- SiO2 on the Si3N4 substrate, O vacancy (charge +2; 5.2 Å into the amorphous SiO2 from the interface; nearest its centre are Si at 2.2 Å, O at 2.2 Å and O at 2.3 Å) in a stack: PBEsol on HSE06 geometries (remark: atoms' shifts narrowly missed their lab check; one small model of the interface) initial-state Si 2p BE with the defect minus that without it, for one atom 2.2 Å from the defect center 2.92 eV, initial-state O 1s BE with the defect minus that without it, for one atom 2.2 Å from the defect center 2.78 eV, initial-state O 1s BE with the defect minus that without it, for one atom 2.3 Å from the defect center 1.64 eV, initial-state O 1s BE with the defect minus that without it, for one atom 2.6 Å from the defect center 2.52 eV, initial-state O 1s BE with the defect minus that without it, for one atom 2.7 Å from the defect center 1.35 eV, initial-state Si 2p BE with the defect minus that without it, for one atom 2.7 Å from the defect center 1.84 eV
- non-crystalline SiO2 on top of a single MoS2 monolayer, O vacancy (charge +2; 2.7 Å into the amorphous SiO2 from the interface; nearest its centre are Si at 2.3 Å, O at 2.4 Å and O at 2.6 Å) in a stack: PBEsol on HSE06+D3(BJ) geometries (remark: atoms' shifts narrowly missed their lab check; one small model of the interface; atoms move off their sites; not converged with the cell's size) initial-state Si 2p BE with the defect minus that without it, for one atom 2.3 Å from the defect center 1.96 eV, initial-state O 1s BE with the defect minus that without it, for one atom 2.4 Å from the defect center 1.81 eV, initial-state O 1s BE with the defect minus that without it, for one atom 2.6 Å from the defect center 1.83 eV, change in O 1s binding energy on introducing the defect (initial-state model, single atom, lower in value of 2 kinds of site 2.9 Å from the defect centre) 1.04 eV, defect-induced O 1s XPS binding energy shift in the initial-state approximation for the one atom of the higher-valued of 2 types located 2.9 Å from the center of the defect 1.51 eV, initial-state O 1s BE with the defect minus that without it, for one atom 3.0 Å from the defect center 1.92 eV
- SiO2/Si(001) interface, Si dangling bond (backed by three O) with added OH (charge 0; 2.6 Å into the amorphous SiO2 from the interface; nearest its centre are O at 0.5 Å, H at 1.0 Å and Si at 1.3 Å) in a stack: PBEsol on HSE06 geometries (remark: atoms' shifts narrowly missed their lab check; one small model of the interface) initial-state Si 2p BE with the defect minus that without it, for one atom 3.9 Å from the defect center 0.11 eV, change in Si 2p binding energy on introducing the defect (initial-state model, single atom, lower in value of 2 kinds of site 4.0 Å from the defect centre) -0.08 eV, defect-induced Si 2p XPS binding energy shift in the initial-state approximation for the one atom of the higher-valued of 2 types located 4.0 Å from the center of the defect 0.01 eV, initial-state Si 2p BE with the defect minus that without it, for one atom 4.1 Å from the defect center -0.01 eV, defect-induced O 1s XPS binding energy shift in the initial-state approximation, averaged over 2 atoms located 4.6 Å from the center of the defect 0.01 eV